Computed values

interstitial H in a stack of monoclinic HfO<sub>2</sub>(010) between TiN(001) electrodes with 3.7 extra O per nm², sheet concentration of 9.4×10¹³ cm⁻² in monoclinic-phase HfO<sub>2</sub>, located 4.5 Å from the electrode's outer atomic plane at interface 1 / LAK (remark: one site in one model; only one void was searched; not checked against measurements) / formation energy at the Fermi energy of the electrode, using the H<sub>2</sub> molecule as the chemical potential reference 0.76 eV
interstitial Cl in a stack of amorphous HfO2 and amorphous SiO2 between TiN(001) electrodes with 1.7 more O per nm², 2.3 Å from the electrode's outer plane at interface 1 (with the amorphous HfO2), 8.6×10¹³ per cm² / HSE06 (remark: one site in one model; the defect moves or rebonds away from this site; includes a wider rearrangement of the stack; not checked against measurements) / formation energy at the Fermi energy of the electrode, using the Cl<sub>2</sub> molecule as the chemical potential reference -2.13 eV